Calculated properties

r²SCAN, against HSE06's band edges gives interstitial Ni in GeO in P212121 a donor level below the CBM of 1.14 eV and a depth of the deepest CTL from the closest band edge of 0.50 eV. r²SCAN, against HSE06's band edges gives zinc at an interstitial site in Al2SiTe in I-42d, No. 122 a donor level below the CBM of 0.79 eV and a depth of the deepest CTL from the closest band edge of 0.79 eV. a hydrogen-like model (on r²SCAN's band mass) predicts that interstitial H in Hg3CdSe4 in Pmn21 (remark: a hydrogen-like estimate) has a donor level below the CBM of 0.00 eV and a depth of the deepest CTL from the closest band edge of 0.00 eV. a hydrogen-like model (on r²SCAN+rVV10's band mass) gives interstitial Ag in Cd4Te2SeS in I-42m (remark: a hydrogen-like estimate) a donor level below the CBM of 0.01 eV and a depth of the deepest CTL from the closest band edge of 0.01 eV. r²SCAN, against HSE06's band edges gives cobalt at an interstitial site in AlF3 in Cmcm, No. 63 a donor level below the CBM of 3.06 eV, an acceptor level position above Ev of 9.62 eV and a depth of the deepest CTL from the closest band edge of 4.02 eV. r²SCAN, against HSE06's band edges gives ruthenium on the copper site in Cu2ZnGeTeS3 in Cm, No. 8 a donor level below the CBM of 0.45 eV, an acceptor level position above Ev of 0.98 eV, a depth of the deepest CTL from the closest band edge of 0.45 eV, a defect luminescence band maximum of 0.48 eV and a defect capture barrier Eb (classical) of 0.30 eV. r²SCAN, against HSE06's band edges gives a vacancy on the oxygen sublattice in antifluorite Rb2O a donor level below the CBM of 0.69 eV and a depth of the deepest CTL from the closest band edge of 0.69 eV. a hydrogen-like model (on r²SCAN+rVV10's band mass) gives an arsenic self-interstitial in Bi4As2S3 in P-3m1, No. 164 (remark: a hydrogen-like estimate) a donor level below the CBM of 0.00 eV and a depth of the deepest CTL from the closest band edge of 0.01 eV.